crystal; functional; remark; result
CdMgS (Cd content 31.25%)/In0.1875Al0.25Ga0.5625As interface, strained to Ge (110); HSE06 with spin–orbit coupling; -; "valence band offset Ev(Cd0.3125Mg0.6875S) − Ev(In0.1875Al0.25Ga0.5625As) -2.12 eV; theoretical band gap of Cd0.3125Mg0.6875S 3.52 eV; theoretical band gap of In0.1875Al0.25Ga0.5625As 1.44 eV"
GeSn (Sn content 12.5%)/SiSn (Sn content 9.375%) interface, strained to Ge0.96875Sn0.03125 (001); HSE06 with spin–orbit coupling; -; "valence band offset Ev(Ge0.875Sn0.125) − Ev(Si0.90625Sn0.09375) 0.611 eV; theoretical band gap of Si0.90625Sn0.09375 0.482 eV"
AlGaN (Al content 31.25%)/AlN interface, strained to AlN (0001); HSE06 with spin–orbit coupling; this method failed a lab check: barrier for holes; valence band offset Ev(Al0.3125Ga0.6875N) − Ev(AlN) 0.607 eV
β-(Al0.125Ga0.875)2O3/β-(Al0.375Ga0.625)2O3 interface, strained to β-(Al0.375Ga0.625)2O3 (001); a dielectric-dependent hybrid with spin–orbit coupling; this method failed a lab check: barrier for holes; valence band offset Ev(β-(Al0.125Ga0.875)2O3) − Ev(β-(Al0.375Ga0.625)2O3) 0.0584 eV
InAlP (In content 37.5%)/Zn0.375Mg0.625S0.5Se0.5 interface, strained to Ge (110); HSE06 with spin–orbit coupling; -; "valence band offset Ev(In0.375Al0.625P) − Ev(Zn0.375Mg0.625S0.5Se0.5) 1.03 eV; theoretical band gap of In0.375Al0.625P 2.19 eV; theoretical band gap of Zn0.375Mg0.625S0.5Se0.5 3.37 eV"
NaNbO3/Ba0.5Ca0.5Sn0.75Ti0.25O3 interface, strained to SrTiO3 (001); a dielectric-dependent hybrid with spin–orbit coupling; -; "valence band offset Ev(NaNbO3) − Ev(Ba0.5Ca0.5Sn0.75Ti0.25O3) 0.376 eV; theoretical band gap of NaNbO3 3.48 eV; theoretical band gap of Ba0.5Ca0.5Sn0.75Ti0.25O3 5.26 eV"
LaScO3/PbZr0.25Ti0.75O3 interface, strained to BiScO3 (001); a dielectric-dependent hybrid with spin–orbit coupling; -; "valence band offset Ev(LaScO3) − Ev(PbZr0.25Ti0.75O3) -1.01 eV; theoretical band gap of LaScO3 6.18 eV; theoretical band gap of PbZr0.25Ti0.75O3 2.49 eV"
GaN/InGaN (In content 12.5%) interface, strained to GaN (0001); HSE06 with spin–orbit coupling; this method failed a lab check: barrier for holes; valence band offset Ev(GaN) − Ev(In0.125Ga0.875N) -0.138 eV
CaHfO3/Ba0.5Ca0.5Sn0.75Ti0.25O3 interface, strained to Ba0.5Ca0.5Sn0.75Ti0.25O3 (001); a dielectric-dependent hybrid with spin–orbit coupling; -; "valence band offset Ev(CaHfO3) − Ev(Ba0.5Ca0.5Sn0.75Ti0.25O3) 0.141 eV; theoretical band gap of CaHfO3 6.67 eV; theoretical band gap of Ba0.5Ca0.5Sn0.75Ti0.25O3 4.98 eV"
Ba0.5Sr0.5TiO3/SrZr0.25Ti0.75O3 on NdGaO3(001); a dielectric-dependent hybrid with spin–orbit coupling; -; "valence band offset Ev(Ba0.5Sr0.5TiO3) − Ev(SrZr0.25Ti0.75O3) 0.428 eV; theoretical band gap of Ba0.5Sr0.5TiO3 3.30 eV; theoretical band gap of SrZr0.25Ti0.75O3 3.82 eV"
In0.75Al0.25As0.3125P0.125Sb0.5625/ZnMgTe (Zn content 31.25%) interface, strained to In0.75Al0.25As0.3125P0.125Sb0.5625 (110); HSE06 with spin–orbit coupling; -; "valence band offset Ev(In0.75Al0.25As0.3125P0.125Sb0.5625) − Ev(Zn0.3125Mg0.6875Te) 0.878 eV; theoretical band gap of In0.75Al0.25As0.3125P0.125Sb0.5625 0.552 eV; theoretical band gap of Zn0.3125Mg0.6875Te 2.54 eV"
SrZrO3/KNbO3 on SrZrO3(001); a dielectric-dependent hybrid with spin–orbit coupling; -; "valence band offset Ev(SrZrO3) − Ev(KNbO3) -0.808 eV; theoretical band gap of SrZrO3 5.93 eV; theoretical band gap of KNbO3 2.67 eV"
Ca0.5Pb0.5HfO3/Sr0.5Pb0.5HfO3 interface, strained to Sr0.5Pb0.5HfO3 (001); a dielectric-dependent hybrid with spin–orbit coupling; -; "valence band offset Ev(Ca0.5Pb0.5HfO3) − Ev(Sr0.5Pb0.5HfO3) 0.162 eV; theoretical band gap of Ca0.5Pb0.5HfO3 4.42 eV; theoretical band gap of Sr0.5Pb0.5HfO3 4.27 eV"
InP/Hg0.25Mg0.75S0.625Se0.375 interface, strained to InP (110); HSE06 with spin–orbit coupling; -; "valence band offset Ev(InP) − Ev(Hg0.25Mg0.75S0.625Se0.375) 0.992 eV; theoretical band gap of InP 1.38 eV; theoretical band gap of Hg0.25Mg0.75S0.625Se0.375 2.37 eV"
Ba0.5Pb0.5SnO3/SrZr0.75Ti0.25O3 interface, strained to BaTiO3 (001); a dielectric-dependent hybrid with spin–orbit coupling; -; "valence band offset Ev(Ba0.5Pb0.5SnO3) − Ev(SrZr0.75Ti0.25O3) 0.548 eV; theoretical band gap of Ba0.5Pb0.5SnO3 3.15 eV; theoretical band gap of SrZr0.75Ti0.25O3 4.86 eV"
β-Ga2O3/β-(In0.25Ga0.75)2O3 interface, strained to β-AlIn0.5Ga0.5O3 (001); a dielectric-dependent hybrid with spin–orbit coupling; this method failed a lab check: barrier for holes; valence band offset Ev(β-Ga2O3) − Ev(β-(In0.25Ga0.75)2O3) -0.0451 eV